crystal	symmetry	case	method	remark	result
Y_i in amorphous TiB2	-	initial guess: largest voids, structure relaxed, mean across sites	r2SCAN	a learned potential made the glass	q_Bader(Y) at the lowest-barrier saddle point 1.56 e; volume assigned to yttrium by Bader partitioning at the transition state of the lowest-activation-energy hop 14.0 Å3; m_Y at the transition state (TS) of the lowest-barrier hop 0 μB; dNN(Y) at the saddle point of the lowest-barrier hop 2.43 Å
insertion channel of the gas-phase GeH2 + GeCl4 reaction leading to GeH2ClGeCl3	-	-	transition-state theory with Eckart tunneling on PW6B95-D3(BJ)//ωB97X-D3(BJ)	the same calculation in ωB97M-V missed its lab check on rates; overstated, as the saddle lies below the reactants; may be far slower at low pressure	log10(k∞/cm³ molecule⁻¹ s⁻¹) at 100 °C -12.1; log10(k∞/cm³ molecule⁻¹ s⁻¹) at 200 °C -12.4; log10(k∞/cm³ molecule⁻¹ s⁻¹) at 300 °C -12.6; log10(k∞/cm³ molecule⁻¹ s⁻¹) at 400 °C -12.7
adsorbate-free AlN(10-10)	-	ordered monolayer of the phosphonic acid C6H2F5O3P (R-PO(OH)2 → RPO3H* + H*, R = pentafluorophenyl, H* on a surface anion)	BEEF-vdW on rev-vdW-DF2 geometries	this kind of calculation missed its lab check; at one density or more, protons moved, so the layer isn't quite the equation's product; at one density or more, the molecules pull a cation off the surface, and may etch it	packing density with the lowest energy per molecule among 2.59, 3.24 and 4.32 3.24 molecules/nm²
O_i point defect near the interface of a-HfO2 on a-InGaZn4O7	-	d = 0.1 Å from interface 2 into the a-InGaZn4O7, bonded to 2 O (charge +2), bonded to 1 Ga, 1 Hf and 1 Zn (charge -2)	HSE06	one site in one model; a metastable level; the glass itself may hold the carrier; this method missed its lab check; includes rebonding	offset ΔQ of the potential energy minima in the configuration coordinate diagram, 0/-1 19.0 amu^½ Å
AlGaTe3 quintuple layer of α-In2Se3 type (Te-Ga-Te-Al-Te from the top)	-	AbBaC polar variant clamped to the reference lattice, the reference being the polar form with tetrahedral metal at the bottom	r2SCAN+rVV10	not checked against measurements; the gap closes away from the polar form, so it's sensitive to the k-mesh; the polar form is unstable	ΔE relative to the polar phase -1.27 meV per 5-atom cell
hexagonal InN (P63mc) in which Se substitutes for 1.39% of the N (dopant concentration 4.5×10²⁰ cm⁻³)	-	periodically doped with neutral impurities, r2SCAN cell parameters from before doping, excluding SOC	LAK on r2SCAN geometries	not checked against measurements	band velocity at EF normalised to the undoped value after correction for band folding by the dopant array 1; spectral weight of the unfolded band at the Fermi surface 99 %; Se band character at EF 0.5 %; wavefunction weight of the undoped band on the replaced atom at kF 0.8 %
reaction C6H6* → cyclo[CCHCHCHCHCH]* + H* on Si-terminated Mo5Si3(110)	-	-	r2SCAN+rVV10//rev-vdW-DF2	not checked against measurements	reaction energy relative to isolated adsorbed species, without coadsorbate interactions -0.28 eV
gas-phase Cp protonolysis CpTa(CO)4 + PH3 → Ta(PH2)(CO)4 + CpH	-	-	ωB97M-V//ωB97X-D3(BJ)	this method missed its lab check on transition metals' reaction enthalpies	ΔH of reaction at 298 K 229.5 kJ/mol; ΔG_rxn (100 °C, 1 bar) 218.4 kJ/mol; ΔG_rxn (200 °C, 1 bar) 215.0 kJ/mol; ΔG_rxn (300 °C, 1 bar) 211.6 kJ/mol; ΔG_rxn (400 °C, 1 bar) 208.2 kJ/mol
Ru2Al3	I4/mmm	Fe migration by the vacancy mechanism, on Ru's site, paired with a vacancy of Ru, rich limits set by the pure elements or spontaneous vacancies, ignoring other compounds	r2SCAN	this method missed its lab check; an upper bound; diffusion in real samples may be far faster	Q with thermal equilibrium vacancies (Ru-rich limit) 5.74 eV; Q with thermal equilibrium vacancies (Al-rich limit) 3.83 eV
OH-terminated α-cristobalite SiO2(101) with 4.9 OH nm⁻² as single silanols	-	reaction O-H* + Al(OMe)3 → O-Al(OMe)2* + MeOH (first ligand exchange), 1.63 nm² supercell	r2SCAN+rVV10	not checked against measurements	initial-state adsorption energy ΔE_ads (negative if energetically favourable) -1.97 eV; energy of reaction ΔEr (reactants and products both separated) -1.58 eV; net energy change from isolated reactants to isolated products at the most favorable site examined -1.75 eV; energy of reaction with all products still adsorbed, relative to the isolated reactants -2.75 eV; ΔE_des (gaseous product) 1.17 eV
InGaZnO4	P2/m	interstitial F next to interstitial F, with its cations ordered, net spin 1 μB at charge -1 and 0 μB at charge -2, in a metastable form at charge -2	r2SCAN	one charge is never the lowest (negative U); such energies were too low in their lab check	vertical optical ionization energy, electron to the conduction band, initial charge state -2 1.42 eV; vertical emission energy for radiative capture of a hole by the defect in charge state -2 0.37 eV
intermetallic Al3Li	Pm-3m	C–vacancy defect pair (C_{i}–Vac_{Al}), in a hole beside the vacant site	r2SCAN	not checked against measurements	ΔEf relative to the most stable C site (Al-rich limit set by E_f = 0 for a native defect) 0.68 eV; ΔEf relative to the most stable C site (Li-rich limit set by E_f = 0 for a native defect) 0.56 eV; formation energy relative to the most stable C site, at the midpoint of the chemical potential range 0.62 eV
gaseous SbH2(SiMe3)	-	name: dihydrido(trimethylsilyl)antimony	binary-encounter-Bethe (BEB) theory on G0W0 levels//ωB97X-D3(BJ)	this method missed its lab check	peak value of the total electron ionisation cross-section Q_ion 19.3 Å²
amorphous Ga-Zn oxide (Ga:Zn = 1:1)	-	O atom (bonded to 1 Ga and 3 Zn; 3.03 Å from the defect) at an O vacancy (charge +2; the missing O was bonded to 2 Ga and 1 Zn; nearest metals Zn at 1.8 Å, Ga at 2.0 Å, Ga at 2.4 Å, Ga at 3.0 Å and Zn at 3.2 Å)	HSE06 on r2SCAN geometries	such values missed their lab check; a learned potential made the glass	oxygen-17 quadrupolar coupling C_Q 3.94 MHz
beta-Si3N4	P63/m	Hf on Si's site next to interstitial O, net spin 1 μB at charge -1 and 0 μB at charge -2, in a metastable form at charge -1	HSE06	one charge is never the lowest (negative U); such values missed their lab check	luminescence band width at 0 K for capture of an electron by the defect with charge -1 0.61 eV; luminescence band width at 0 K for capture of a hole by the defect with charge -2 0.56 eV
short-circuited Mo(110)/wurtzite Al0.67Sc0.33N(0001)/Mo(110) capacitor	-	8 cation planes thick, ordered alloy with zigzag chains of the rarer cation, bcc Mo strained to fit the film, abrupt single-domain model, with 1/3 H added for each outermost cation at its top interface, polarized away from the top interface	TASK on r2SCAN+rVV10 geometries	not checked against measurements	electric field in the film perpendicular to the interfaces (positive in the polarisation direction) 1.9 MV/cm